We ran G₀W₀@r2SCAN on hexagonal Hf2S (P6_3/mmc, no. 194) and found that its lifetime of electrons at 2 eV by G0W0 is 5.2 fs, its inelastic mean free path of electrons at 2 eV by G0W0 is 2.5 nm, its inelastic mean free path of electrons at 5 eV by G0W0 is 0.6 nm, its lifetime of holes at 2 eV by G0W0 is 4.9 fs and its inelastic mean free path of holes at 2 eV by G0W0 is 1.3 nm.

We ran r2SCAN, intrinsic part, bands filled at 300 K on monoclinic Pd5Au2 (C2/m, no. 12) (remark: without its moments) and found that its spin Hall conductivity in r2SCAN is 827 ħ/e S/cm and its spin Hall conductivity in r2SCAN with the spin along its own flow is 172 ħ/e S/cm.

We ran r2SCAN+U on monoclinic Co2Te3O8 (C2/c, no. 15) and found that its free path beyond which half of the heat is carried at 300 K by the Boltzmann equation in r2SCAN+U is 24.5 nm and its share of the heat-carrying phonons' scattering that is by four-phonon collisions at 300 K by the Boltzmann equation in r2SCAN+U is 9.2 %.

We ran phonons at Γ and the response to a field (r2SCAN+rVV10) on tetragonal Ag2MgGeTe4 (I-4, no. 82) (temperature: 600, bands: hse06, carriers: electrons, doping: 19) and found that its static permittivity, as AMSET was given it is 11.7 and its polar phonon's effective energy is 21 meV.

When orthorhombic Sr2LaTa3O11 (Immm, no. 71) is calculated with HSE06, the calculated least direct gap is 4.72 eV, the calculated band gap with spin-orbit coupling is 4.55 eV, the density is 7.04 g/cm³ and the energy above competing phases is 19 meV/atom.

We ran r2SCAN on hexagonal ErHPo (P-6m2, no. 187) and found that its electron-phonon coupling λ with 0.05 holes per atom in r2SCAN is 0.419, its logarithmic mean energy of the phonons that couple with 0.05 holes per atom in r2SCAN is 12.0 meV, its superconducting temperature by anisotropic theory with 0.05 holes per atom in r2SCAN is 0.5 K and its superconducting temperature with 0.05 holes per atom in r2SCAN is 0.6 K.

When tetragonal ZnAl2Te4 (I-4, no. 82) (temperature: 300, mass of: Al, mass: 69.7) is calculated with Boltzmann equation in the hybrid HSE06, with Al's mass set to 69.7, the mean lattice thermal conductivity at 300 K by the Boltzmann equation in HSE06, with one element's mass changed is 5.70 W/(m K), the lattice thermal conductivity in its best direction at 300 K by the Boltzmann equation in HSE06, with one element's mass changed is 6.53 W/(m K), the lattice thermal conductivity in its worst direction at 300 K by the Boltzmann equation in HSE06, with one element's mass changed is 5.28 W/(m K), the ratio of the best direction's lattice thermal conductivity to the worst's at 300 K by the Boltzmann equation in HSE06, with one element's mass changed is 1.24, the mean lattice thermal conductivity with one isotope of each element at 300 K by the Boltzmann equation in HSE06, with one element's mass changed is 5.81 W/(m K) and the mean width of the phonons, as a share of their frequency, at 300 K by the Boltzmann equation in HSE06, with one element's mass changed is 0.82 %.

We ran HSE06 on trigonal In2Ga4O9 (P-3c1, no. 165) and found that its magnetic moment is 0.00 μB per atom.

We ran HSE06 on Ag2BeGeS4 (I-4) and found that its calculated least direct gap is 2.66 eV.

When monoclinic KAgZrTe3 (P2_1/m, no. 11) is calculated with r2SCAN's bands fitted to HSE06's (with spin-orbit coupling), the band gap of the bands used, in HSE06 with spin-orbit coupling is 0.45 eV.

When K2Sn2O3 (I213) is calculated with at 0 K, r2SCAN+rVV10, the largest clamped Pockels coefficient r is 0.69 pm/V, the largest clamped n³r is 7.1 pm/V and the clamped n³r over the permittivity along the field in the best direction is 0.82 pm/V.

We ran r2SCAN on tetragonal In2TeS4 (I4/m, no. 87) and found that its magnetic moment is 0.00 μB per atom.

We ran r2SCAN+rVV10 on La3BiTe2 (Cmmm) and found that its density is 7.05 g/cm³, its energy above competing phases is 0 meV/atom, its cohesive energy is 5.05 eV/atom and its states at Fermi level is 0.52 per eV per atom.

When monoclinic ScGe3Te6 (P2_1/m, no. 11) is calculated with r2SCAN+rVV10, the free path beyond which half of the heat is carried at 300 K by the Boltzmann equation in r2SCAN is 7.8 nm and the share of the heat-carrying phonons' scattering that is by four-phonon collisions at 300 K by the Boltzmann equation in r2SCAN is 10.5 %.

We ran r2SCAN on cubic Zr3AlC (Pm-3m, no. 221) and found that its shear modulus is 85 GPa and its Young's modulus is 214 GPa.

When trigonal CaSb4Te7 (P-3m1, no. 164) is calculated with r2SCAN+rVV10, the formation energy is -0.41 eV per atom.